DFT results

Task: estimate the optB86b-vdW on r2SCAN geometries result for vacancy-assisted Ge migration in cubic hafnium carbide (HfC) [Fm-3m] (substitutional on the C site, paired with a C vacancy, chemical potentials limited by the elemental phases or spontaneous vacancy formation, competing compounds neglected) (remark: the same calculation in r2SCAN missed its lab check; diffusion in real samples may be far faster).
Answer: E_a for diffusion, equilibrium c_v, Hf-rich 3.41 eV and E_a for diffusion, equilibrium c_v, C-rich 4.83 eV

Q: What does RPBE on r2SCAN geometries give for vacancy-assisted Sn migration in hexagonal zirconium diboride (ZrB2) [P6/mmm] (substitutional on the Zr site, paired with a Zr vacancy, chemical potentials limited by the elemental phases or spontaneous vacancy formation, competing compounds neglected) (remark: the same calculation in r2SCAN missed its lab check; may not be converged with the cell's size; diffusion in real samples may be far faster)?
A: The E_a for diffusion, equilibrium c_v, Zr-rich is 9.49 eV and the E_a for diffusion, equilibrium c_v, B-rich is 6.50 eV.

Q: What does r²SCAN give for vacancy-assisted Pd migration in trigonal ditungsten carbide (W2C) [P-31m] (substitutional on the W site, paired with a W vacancy, chemical potentials limited by the elemental phases or spontaneous vacancy formation, competing compounds neglected) (remark: this method missed its lab check; diffusion in real samples may be far faster)?
A: The E_a for diffusion, equilibrium c_v, W-rich is 4.18 eV and the E_a for diffusion, equilibrium c_v, C-rich is 4.14 eV.

Task: estimate the r²SCAN result for vacancy-assisted Pd migration in orthorhombic titanium disilicide (TiSi2) [Cmcm] (Si-site substitution plus Si vacancy, a < c < b cell convention, element-rich limits at the elemental phases or spontaneous vacancy onset, ignoring other compounds) (remark: this method missed its lab check; diffusion in real samples may be far faster).
Answer: E_a for diffusion, equilibrium c_v, Ti-rich 1.41 eV and E_a for diffusion, equilibrium c_v, Si-rich 2.11 eV